Calculated properties

At the N12 level, the WMo (100) surface (space group P4/nmm) (4.4 Å film) (remark: doubtful) shows a density of states within about 0.2 eV of the Fermi level of 0.930 states/eV per atom.